Calculated properties

Pd3Zn (Pm-3m, cubic), under biaxial strain of -0.75% in the (001) plane by DFT-LDA → calculated band gap 0.00 eV